CHF3 adsorbed on the bare (100) facet of Cu, molecularly adsorbed at 0.99 per nm²
functional: r2SCAN+rVV10
shortest nonbonded distance from F of the adsorbed species to Cu of the substrate surface: 2.95 Å
largest change in C-F bond length on adsorption: 0.006 Å
largest change in C-H bond length on adsorption: 0.002 Å